Crystal  Space group  Theory  Result
La2AgS4  P21/c  DFT-r2SCAN  electron mass (at 22° from a) 0.78 m_e; electron mass (along b) 2.9 m_e; electron mass (at 6° from [101]) 3.6 m_e
Y2SiSe  R-3m  DFT-r2SCAN  energy of formation -1.51 eV/atom
Ac₂CrO₆Sc  P2₁/c, No. 14  r2SCAN+U  nearest neighbours (Cr–O) 1.99 Å; nearest neighbours (Sc–O) 2.08 Å; nearest neighbours (Ac–O) 2.53 Å
La2Pd4InGe3  P-4m2  DFT-r2SCAN  absorption of a small sphere in water (400 to 700 nm) 24 μm²/μm³; absorption of a small sphere in water (700 to 1350 nm) 7.1 μm²/μm³
As₂NaNiRb  Cmcm, No. 63  DFT-r2SCAN  r2SCAN gap without the coupling 0.40 eV
I₆NiTc  P3̄1m, No. 162  DFT-HSE06  sizes of the largest moments within atomic spheres (Tc) 2.40 μB; sizes of the largest moments within atomic spheres (Ni) 1.50 μB
Cl₇Cs₃Ta  P4/mbm, No. 127  r2SCAN+rVV10  energy above hull 36 meV/atom; cohesive energy 3.87 eV/atom; density 3.84 g/cm³; formation energy with spin-orbit coupling -2.062 eV/atom
CoGeSc  P4/nmm, No. 129  DFT-r2SCAN  resistivity times mean free path along worst axis 27.2 ×10⁻¹⁶ Ω m²
Ir₂NiSr₂  Immm, No. 71  DFT-r2SCAN  energy of formation -0.26 eV/atom
AlCrO₆Sc₂  R3, No. 146  r2SCAN+U  hole mass (in the ab plane) 8.4 m_e; hole mass (along c) 12 m_e
KSmS2  R-3m  r2SCAN+rVV10  quadrupole coupling size (S) 0.084 MHz; highest NQR line (S) 0.042 MHz
PSe₄Sn₅  I4/mmm, No. 139  r2SCAN+rVV10  states at the Fermi level per eV per atom of its element (Sn 5s) 0.13; states at the Fermi level per eV per atom of its element (Sn 5p) 0.14; states at the Fermi level per eV per atom of its element (P 3p) 0.52; states at the Fermi level per eV per atom of its element (Se 4p) 0.17
Fe₈Sc₃Ta  R3m, No. 160  DFT-r2SCAN  resistivity times mean free path along worst axis 27.5 ×10⁻¹⁶ Ω m²; spin polarisation of current 23 %
NiIrCu2  C2/m  DFT-r2SCAN  interband ε2 (0.5 eV) 100; interband ε2 (0.75 eV) 79; interband ε2 (1 eV) 57; interband ε2 (1.25 eV) 45; interband ε2 (1.5 eV) 34; interband ε2 (2 eV) 23
Rb8Sb2Se  Immm  r2SCAN+rVV10  gap slope with pressure 133 meV/GPa; computed gap slope with log volume -1.74 eV; computed least direct gap slope with log volume -2.30 eV; hydrostatic bulk modulus 13.1 GPa
P₂S₇Tl₂Y  C2/c, No. 15  r2SCAN+rVV10 shifted to the HSE06 gap  onset of direct absorption at 1 per μm 3.48 eV; computed onset above band gap 0.38 eV; onset of direct absorption at 10 per μm 3.99 eV; direct absorption at 589 nm 0.00 per μm; efficiency of an ideal solar cell 0.5 μm thick by direct absorption 1.7 %
Ba3In2Se6  C2/c  r2SCAN+rVV10  electron density of states mass 0.26 m_e; effective density of conduction states at 300 K 3.4e+18 per cm³; distance to the next conduction band 0.13 eV; hole mass 1.9 m_e; hole density of states mass 2.3 m_e; effective density of valence states at 300 K 8.8e+19 per cm³
CaNi2As2  I4/mmm  DFT-r2SCAN  bulk modulus 94 GPa
MnAl2Te4  Pnma  r2SCAN+rVV10  sizes of spin moments (with spin-orbit coupling, Mn) 4.41 μB
Ag₂Ba₂In  Immm, No. 71  DFT-r2SCAN  shear modulus 13.7 GPa; Young's modulus 36.1 GPa; Poisson ratio 0.32; density 6.36 g/cm³; hydrostatic bulk modulus 32.5 GPa; universal anisotropy index 0.50
Sc2NiIr3Si4  P-4m2  DFT-r2SCAN  elastic constant (C11) 232 GPa; elastic constant (C12) 138 GPa; elastic constant (C13) 173 GPa; elastic constant (C33) 289 GPa; elastic constant (C44) 66.4 GPa; elastic constant (C66) 74.3 GPa
ClH₃O₃Zn₂  Pnma, No. 62  r2SCAN shifted to the HSE06 gap  onset of direct absorption at 1 per μm 6.13 eV; computed onset above band gap 1.36 eV; onset of direct absorption at 10 per μm 6.71 eV; direct absorption at 589 nm 0.00 per μm; efficiency of an ideal solar cell 0.5 μm thick by direct absorption 0.0 %
Y6ZnGa2  Immm  DFT-r2SCAN  states at the Fermi level 0.56 per eV per atom
Na2BiNpO6  P21/c  DFT-HSE06  computed band gap 1.84 eV